Computed values

formula & case & method & remark & Zn 2p core-level binding energy shift relative to the Zn average in the defect-free film [eV] \\
\hline
low-density a-InGaZnO4 (ρ = 4.75 g/cm³) & Zn atom (with a share of the trapped electrons; neighbours O at 1.92 and 1.93 Å; nearest metal In at 2.51 Å; 4.99 Å from the defect) at interstitial H (charge -1; as a hydroxyl; nearest metals Ga at 2.4 Å, In at 2.5 Å, Zn at 2.7 Å, In at 2.9 Å and In at 3.0 Å) & r2SCAN ΔSCF & not checked against measurements; a learned potential made the glass; metals trap two of the electrons, and in HSE06 such forms are almost never as stable as charge +1; without the cell's charged background, about 0.2 eV higher per unit of positive charge & 0.23 \\